Calculated properties

NbSeCl [R3m] was studied in r2SCAN+rVV10 shifted to the HSE06 gap, where its ordinary refractive index at 589 nm equals 4.52 and its refractive index along the c axis at 589 nm equals 2.97. Within r2SCAN shifted to the HSE06 gap, AcGaNpO6 [P312] is found to have an ordinary refractive index at 589 nm of 2.09 and a refractive index along the c axis at 589 nm of 2.01. C12H8CuIN4 [P-1] was studied in r2SCAN+rVV10 shifted to the HSE06 gap, where its refractive index at 589 nm at 27° to the c axis equals 1.83, its principal refractive index at 589 nm (32° from b) equals 1.97 and its index of refraction at 14° to the a-axis for a wavelength of 589 nm equals 2.19. Within r2SCAN+U+rVV10 shifted to the HSE06 gap, Cs3InV2Cl9 [C2/m] is found to have an index of refraction at 35° to the a-axis for a wavelength of 589 nm of 1.59, a real part of the refractive index for E ∥ b at 589 nm of 2.02 and a refractive index at 589 nm at 34° to the c axis of 2.03.